First-principles data

Calculations on the initial uptake of methylsilane with no inhibitor on bare Si(100), with buckled dimers (p(2×2)) versus amorphous Si2N2O with 1.7 NH2, 3.4 OH and 3.4 NH per nm² (precursor at 10 Pa) with transition-state theory on rev-vdW-DF2//r2SCAN+rVV10 (no better than guessing on published processes) (remark: this method missed its lab check on sticking probabilities; first steps on ideal surfaces, not a film's selectivity; one patch of a glass that a learned potential made; the limits are for a further step that takes 1 s or no time; the slab has a lower form; this approach missed its lab check on selectivity; uptake on bare Si may be too low) yield a lower limit of log10 of the uptake rate on bare Si over that on Si2N2O (600 °C) of 5.0 and a upper limit of log10 of the uptake rate on bare Si over that on Si2N2O (600 °C) of 6.7.